F (interstitial) at the CoSi2(111)∥Ti(0001) coincidence interface (CoSi2 termination: Si), one impurity atom per 0.86 nm², near-coincidence match of 7:12 surface cells, in-plane rotation 10.9°, misfit accommodated by straining the titanium -2.2% and -2.2%
functional: r2SCAN meta-GGA
remark: not checked against measurements; an idealized interface, with no sites tried inside the Ti; the partner has distorted; the fracture surfaces are metastable; the host has moments that may be an artifact; the interface was relaxed in a higher electronic state; the conductor would break within itself first
free-surface segregation energy from an interstitial site in bulk CoSi2 (negative if bound) (solute on the Ti fracture surface): -6.18 eV

interstitial H at the coincidence interface of Si-terminated CoSi2(111) with N-terminated wurtzite AlN(000-1), A = 1.10 nm² per solute, coincidence lattice of 9:13 surface meshes, azimuthal rotation 13.9°, AlN strained by 0.7% and 0.7%
functional: r2SCAN meta-GGA
remark: not checked against measurements; an idealized interface, with no sites tried inside the AlN; the conductor would break within itself first
free-surface segregation energy from an interstitial site in bulk CoSi2 (negative if bound), solute on the CoSi2 fracture surface: -1.44 eV

interstitial N at the coincidence interface of Si-terminated CoSi2(111) with Ta-terminated WC-type TaN(0001), one solute atom per 0.86 nm², matched at 7:12 surface cells, rotated by 10.9°, TaN strained by -2.2% and -2.2%
functional: r2SCAN meta-GGA
remark: not checked against measurements; an idealized interface, with no sites tried inside the TaN; the conductor would break within itself first
fracture-surface segregation energy of an interstitial solute relative to bulk CoSi2, solute on the TaN side (negative if bound): -4.32 eV

interstitial F at the coincidence interface of Si-terminated CoSi2(111) with two sheets of graphene, solute coverage of one atom per 1.10 nm², surface unit cells matched 3:7, relative rotation 10.9°, 0.1% and 0.1% strain on graphene
functional: r2SCAN+rVV10
remark: not checked against measurements; an idealized interface, with no sites tried inside the graphene
free-surface segregation energy from an interstitial site in bulk CoSi2 (negative if bound), solute on the CoSi2 fracture surface: -4.42 eV

N (interstitial) at the CoSi2/3C-SiC coincidence interface ((111)∥(111), both Si-terminated), A = 1.10 nm² per solute, coincidence lattice of 9:13 surface meshes, azimuthal rotation 13.9°, SiC strained by 1.5% and 1.5%
functional: r2SCAN meta-GGA
remark: not checked against measurements; an idealized interface, with no sites tried inside the SiC; includes a transfer of charge that parted faces wouldn't have
fracture-surface segregation energy of an interstitial solute relative to bulk CoSi2, solute on the SiC side (negative if bound): -2.68 eV